First-principles data

1. Al(C<sub>2</sub>H<sub>5</sub>)<sub>3</sub> on the mixed aluminum/cobalt-terminated CoAl (110) surface: rev-vdW-DF2 (remark: some starts fell apart, so it may be short-lived) nearest surface Co distance from adsorbate Al 2.46 Å, shortest adsorbate-surface Al-Al bond length 2.85 Å, nearest surface Co distance from adsorbate C 2.11 Å, length of the longest Al-C bond within the adsorbed species 2.46 Å, intra-adsorbate Al–H bond length 2.02 Å, C–C bond distance in the adsorbate 1.54 Å